DFT results

We ran DFT-r2SCAN on MoSiGe (P3212) (remark: doubtful: two programs disagree under PBEsol) and found that its refractive index at 589 nm is 4.852.

When the (100) surface of CrAs2 (C2/m) (7.6 Å film) is calculated with DFT-r2SCAN, the mean distance to the nearest neighbour is 2.484 Å, the distance between the film's outermost nuclei is 6.374 Å and the shortest distance between two atoms is 2.431 Å.